Computed values

1. Sc$_3$GeN$_2$ (No. 164): r2SCAN volumetric mass density 4.66 g/cm3, formation energy with respect to competing phases 57 meV atom⁻¹, cohesive energy 5.94 eV atom⁻¹, DOS at the Fermi level 0.17 per eV per atom
2. rock-salt manganese(II) oxide: r2SCAN+rVV10 volumetric mass density 5.53 g/cm3, formation energy with respect to competing phases 14 meV atom⁻¹, cohesive energy 5.07 eV atom⁻¹; vs measured: density = 5.45 g/cm³ (298 K), cohesive energy = 918.8 kJ/mol, or 4.7614 eV per atom (atomization enthalpy from thermochemical formation enthalpies)
3. V$_5$P$_3$ (No. 193): r2SCAN volumetric mass density 5.81 g/cm3, formation energy with respect to competing phases 63 meV atom⁻¹, cohesive energy 5.04 eV atom⁻¹, DOS at the Fermi level 0.78 per eV per atom
4. NiAuGe2 (P-3m1): r2SCAN volumetric mass density 10.28 g/cm3, formation energy with respect to competing phases 42 meV atom⁻¹, cohesive energy 4.05 eV atom⁻¹, DOS at the Fermi level 0.41 per eV per atom